DFT results

When the point defect H<sub>O</sub> in α-aluminium oxide [R-3c, No. 167] (defect charge -2, 1 unpaired spin, H shifted off its lattice site, akin to an interstitial-vacancy complex) is calculated with r²SCAN, the hydrogen–aluminum separation for the 4th closest Al in the combined coordination environment of H and its unrelaxed site is 2.96 Å and the H–Al stretching force constant for the 4th nearest Al among the neighbors of H and of its initial site is 0.3 eV/Å².
When the point defect Ag<sub>Bi</sub> in BiSbTe<sub>3</sub> [P2/m, No. 10] (chemically ordered alloy, elemental reservoirs (Δμ<sub>i</sub> = 0 for all species)) is calculated with rev-vdW-DF2 with HSE06 band edges (remark: an unsure finite-size correction; not checked against measurements), the defect formation enthalpy with the Fermi energy at midgap is 0.63 eV and the stable charge state q at midgap E<sub>F</sub> is -2 e.
We ran HSE on the point defect Ir<sub>i</sub> in β-trisilicon tetranitride (charge 0, spin 1/2, about C1 symmetry, nucleus: Si with 4 N at 1.74 to 1.82 Å and 1 Ir at 2.34 Å, 2.34 Å from the atom with the most spin) and found that its spin density integrated over the atom's Voronoi cell is -0.004 electrons, its PAW-sphere s spin population of the atom is -0.001 electrons and its site-projected net spin of p character (PAW sphere) is -0.002 electrons.
We ran optB88-vdW//rev-vdW-DF2 on the conversion of the ethyl ligand to ethylidene, Ru(C2H5)Cp(CO)2* → Ru(CH3CH)Cp(CO)2* + H*, on Ru(10-15) bearing 4.1 C<sub>2</sub>H<sub>5</sub> per nm² (A = 1.69 nm²) (remark: the same calculation in rev-vdW-DF2 missed its lab check on clean surfaces' barriers; any barrier to entering the layer is left out) and found that its E<sub>TS</sub> relative to the gas-phase reactant is -1.82 eV.